DFT results

r²SCAN predicts that a (100) slab of monoclinic Bi2In3O8 (#12) has a work function of 4.80 eV.

r²SCAN with independent particles and HSE06's gap predicts that monoclinic Sr2AuO3 (#12) has a spread in the absorption edge across light polarizations of 1.20 eV, an ion-clamped dielectric constant within the independent-particle approximation (IPA) of 6.20, a maximum theoretical power conversion efficiency (PCE) of a solar absorber layer 500 nm thick of 18.8 % and an absorption coefficient at 589 nm of 0.00 per μm.

r²SCAN predicts that a (12-31) slab of trigonal CoAl5Te3O18 (#150) (NM calculation) (remark: may be polar) has a surface energy per unit area of 1.71 J/m2.

r²SCAN predicts that Bi3SbO7 (P-1) has a shear modulus of 45 GPa and a tensile modulus of 115 GPa.

Boltzmann equation in r²SCAN predicts that tetragonal MgZnBe2S4 (#82) (temperature: 300, grain: 20) has a Tr(κL)/3 at room temperature from DFT (r2SCAN) and the Boltzmann transport equation of 16.67 W m⁻¹ K⁻¹, a smallest eigenvalue of the κL tensor at room temperature (r2SCAN-BTE) of 15.37 W m⁻¹ K⁻¹, a max/min LTC anisotropy at room temperature (DFT-r2SCAN + BTE) of 1.13, an average relative linewidth ⟨Γ/ω⟩ at room temperature from the r2SCAN phonon Boltzmann equation of 0.69 %, an off-diagonal share of the lattice thermal conductivity at room temperature from r2SCAN Boltzmann transport of 0.69 % and a r2SCAN orientationally averaged lattice thermal conductivity κ_lat for 20 nm grains at room temperature of 3.5 W m⁻¹ K⁻¹.

r²SCAN predicts that a (211) slab of tetragonal Al2GeSe (#122) has a surface energy per unit area of 0.80 J/m2.

r²SCAN predicts that a (010) slab of monoclinic CuB3SeS3 (#12) has a surface energy per unit area of 0.69 J/m2.

Measurements on SiC (F-43m) find a static permittivity of 10 (3C). r²SCANh predicts that β-silicon carbide has an εs of 9.6.

r²SCAN predicts that a (011) slab of monoclinic MnFe3Ga (#11) has a surface energy per unit area of 1.96 J/m2.

r²SCAN+rVV10 predicts that a (100) slab of tetragonal PbLa2S4 (#122) has an ionisation energy of 5.04 eV.

Boltzmann equation in PET-OMat, on a structure that the potential relaxed and DFT didn't predicts that orthorhombic CaV2O5 (#59) (temperature: 300) has a wave-like tunneling fraction of κL at room temperature from the Boltzmann transport equation with a machine learning potential of 7.73 %, a four-phonon scattering fraction for heat-carrying phonons at room temperature (BTE, MLIP) of 10.8 %, a phonon mean free path at which the normalized cumulative κL reaches 0.5 (BTE with an MLFF, T = 300 K) of 6.4 nm, an a-axis lattice thermal conductivity at room temperature (BTE, machine-learned potential) of 4.04 W m⁻¹ K⁻¹, a MLIP-based phonon thermal conductivity in the b direction at room temperature from Boltzmann transport theory of 4.99 W m⁻¹ K⁻¹ and a κL,c(300 K) from MLIP + phonon BTE of 2.64 W m⁻¹ K⁻¹.

Boltzmann equation in r²SCAN gives monoclinic Pt6AsS11 (#10) an off-diagonal share of the lattice thermal conductivity at room temperature from r2SCAN Boltzmann transport of 0.80 % and a mean relative phonon linewidth at room temperature (r2SCAN) of 0.3 %.

r²SCAN predicts that orthorhombic Rb2Ag5Au5 (#47) has a theoretical density of 10.48 g/cm3, an E_hull (compound itself excluded from the hull) of 45 meV/atom, an atomisation energy per atom of 2.88 eV atom⁻¹ and a density of states at the Fermi energy of 0.24 per eV per atom.

Boltzmann equation in PET-MAD, on a structure that the potential relaxed and DFT didn't predicts that MgOsMo3O8 (P63mc) (temperature: 300) has a wave-like tunneling fraction of κL at room temperature from the Boltzmann transport equation with a machine learning potential of 3.41 %, a four-phonon scattering fraction for heat-carrying phonons at room temperature (BTE, MLIP) of 2.5 %, a phonon mean free path at which the normalized cumulative κL reaches 0.5 (BTE with an MLFF, T = 300 K) of 50.0 nm, an a-axis lattice thermal conductivity at room temperature (BTE, machine-learned potential) of 10.03 W m⁻¹ K⁻¹, a MLIP-based phonon thermal conductivity in the b direction at room temperature from Boltzmann transport theory of 10.03 W m⁻¹ K⁻¹ and a κL,c(300 K) from MLIP + phonon BTE of 4.41 W m⁻¹ K⁻¹.

r²SCAN gives NaCl-type scandium monoselenide (spin-orbit: if heavy) an α²F-weighted log-average phonon energy from r2SCAN, including any correction for SOC of 7.6 meV, a defect-free London length λL of 52 nm, a ξ_clean (r²SCAN, incl. spin-orbit coupling correction, if any) of 30 nm and a r2SCAN Fermi-surface spread of the superconducting gap Δk, including any spin-orbit correction of 63 %.

r²SCAN predicts that Pd6Ag5Zn (Immm) has a theoretical density of 10.89 g/cm3, an E_hull (compound itself excluded from the hull) of 24 meV/atom, an atomisation energy per atom of 3.51 eV atom⁻¹ and a density of states at the Fermi energy of 0.21 per eV per atom.

r²SCAN gives orthorhombic CaCuNiO4 (#62) (remark: the magnetic order is undecided) a maximum local magnetic moment of 0.90 μB, a saturation magnetization of 0.17 T, a spin polarization ratio at the Fermi energy (absolute value) of 100 % and an energy advantage of parallel spin alignment over the best alternative arrangement of -96 meV per magnetic atom.

r²SCAN predicts that cubic TcGe (#198) has a total magnetic moment per atom of 0.00 μB per atom.

r²SCAN gives a (023) slab of orthorhombic CdTi2O5 (#63) a surface energy per unit area of 0.77 J/m2.

r²SCAN predicts that rhombohedral Ir3B (#167) has a heat of formation of 0.12 eV atom⁻¹.

SCAN gives triclinic Ba6Ga2N6H3F (#2) a total magnetic moment per atom of 0.00 μB per atom.

r²SCAN predicts that Ga3S4 (Fd-3m) has a heat of formation of -0.61 eV atom⁻¹.

rev-vdW-DF2 predicts that trigonal SbTe (#164) has a total magnetic moment per atom of 0.00 μB per atom.

r²SCAN gives ScRh2In (P4/mmm) (spin-orbit: if heavy) a r2SCAN electron-phonon resistivity at room temperature in the lowest-resistivity direction, including any SOC correction of 7.91 uOhm cm, a resistivity anisotropy ρ_max/ρ_min (r2SCAN, with any spin-orbit correction) of 1.65, a ρph(77 K) from Ziman's formula (r2SCAN, with any SOC correction) of 1.74 uOhm cm, a d ln ρe-ph/dT at room temperature (r2SCAN, SOC-corrected where applicable) of 0.360 % per K, an electron Drude lifetime τD at room temperature from r2SCAN, with spin–orbit correction if any of 72.5 fs and a plasma energy ħω_p (r2SCAN) of 2.51 eV.

r²SCAN predicts that Cu2V2Te3 (P63/mmc) has a theoretical density of 6.77 g/cm3, an E_hull (compound itself excluded from the hull) of 114 meV/atom and an atomisation energy per atom of 3.72 eV atom⁻¹.

ensemble Monte Carlo (on r²SCAN's valleys corrected by HSE06, with an input set by hand) gives inverse spinel magnesium indium sulfide (#74) (bands: hse06, direction: fastest, kelvin: 300, field: 100, length: 50, mass: 0.22, screening: 0.124) (remark: with an input chosen by hand) an average electron velocity over the first 50 nm at 100 kV/cm of 1.12 10⁷ cm/s and an electron drift mobility in the field direction from Monte Carlo simulation of 170 cm²/(V s).

r²SCAN predicts that cubic Pb2Pd3O9 (#197) has a shear modulus of 42 GPa and a tensile modulus of 103 GPa.

HSE06 predicts that monoclinic PbGa2O5 (#14) has a total magnetic moment per atom of 0.00 μB per atom.

r²SCAN gives MgZr2S4 (Fd-3m) a cell volume per atom of 21.6 Å^3/atom.

constrained RPA (on r²SCAN's bands without spin) predicts that cubic Ba2ZrNbO6 (#225) (bands: r2scan) has an on-site Coulomb repulsion U in the frontier d bands from constrained RPA of 2.6 eV, a cRPA Hund's coupling J for the frontier d bands of 0.24 eV, a cRPA U/W ratio of the frontier d bands of 1.36 and a ratio (cost of electron transfer between two ions)/(orbital broadening by hopping) of 0.98.

r²SCAN gives LiPtCu6 (Fm-3m) a cell volume per atom of 12.1 Å^3/atom.

r²SCAN gives tetragonal Zr2CoCuSn2 (#115) a K0 of 125 GPa.